Simulation summary

Compound & Symmetry & Case & Method & Remark & Result \\
\hline
monoclinic As2 S3 Sb4 Te1 & Cm & - & r2SCAN+D3(BJ) & - & excess enthalpy over a mechanical mixture of C2/m Sb2AsS2 and C2/m Sb2AsTe2 3.868 meV atom⁻¹ \\
Fe2PtNi5 & Pbam & - & MACE-MPA-0 (machine-learned potential) & - & enthalpy of formation -0.12 eV per atom \\
Rh1 Sb1 & - & (001) film, about 10 Å thick & LDA & doubtful & DOS within ~0.2 eV of EF 0.439 states/eV per atom \\
orthorhombic Nb1 Pd2(010) & Immm & 11.7 Å film & BLYP & - & work function 3.79 eV \\
Nb2Ru3Al & P4/mmm & - & BEEF-vdW & - & DOS within ~0.2 eV of EF 0.871 states/eV per atom \\
tetragonal C2 Cr1 N2 Ti3 & P4mm & point defect B_C (next to 1 Cr and 5 Ti), 1 in 8 & HSE06 & doubtful: the cell isn't fully relaxed & energy of substitution 1.02 eV \\
LaVOSe2 & C2/m & (010) surface, 5.8 Å film & r2SCAN & - & DOS within ~0.2 eV of EF 0.172 states/eV per atom; spin polarization ratio near the Fermi energy 97.71 %; highest spin moment of any atom 2.340 Bohr magnetons \\
orthorhombic Br2 Ca1 Cl1 Na1 & Cmcm & - & WC & - & hole effective mass (harmonic mean over directions) 1.359 m_e \\